Simulation summary

At the GGA-PBEsol level, HfZrO4 (space group P-4m2) shows a minimum optical phonon frequency ω_min at the Γ point (imaginary modes negative) of 91.71 cm^-1.
According to GGA-PBE, PbSiGe2 (space group P-4m2) has a minimum optical phonon frequency ω_min at the Γ point (imaginary modes negative) of 53.51 cm^-1.
At the MACE-MPA-0 (machine-learned potential) level, NaLaZr2O6 (space group I-42m) shows a minimum optical phonon frequency ω_min at the Γ point (imaginary modes negative) of -131.6 cm^-1.
According to MEAM (force field), MnFe7 (space group P2/m) has a minimum optical phonon frequency ω_min at the Γ point (imaginary modes negative) of 93.69 cm^-1.